At the r²SCAN level, a Ga atom (bonded to 4 O; 3.22 Å from the defect) at interstitial H (charge -1; as a hydroxyl; nearest metals Zn at 2.5 Å, Zn at 2.6 Å, Ga at 2.7 Å, Zn at 2.8 Å and Ga at 3.2 Å) in a-InGaZnO<sub>4</sub> (cooling rate 3 K/ps) (remark: not checked against measurements; a learned potential made the glass; metals trap two of the electrons, and in HSE06 such forms are almost never as stable as charge +1; includes a lasting rearrangement of the glass; without the cell's charged background, about 0.2 eV higher per unit of positive charge; with the core hole its sign may differ) shows a Ga 1s binding energy shift in the initial-state approximation, relative to the Ga mean in the pristine film of 0.02 eV and an initial-state contribution to the Ga 1s binding energy shift, referenced to the same atom with no defect present of 0.33 eV.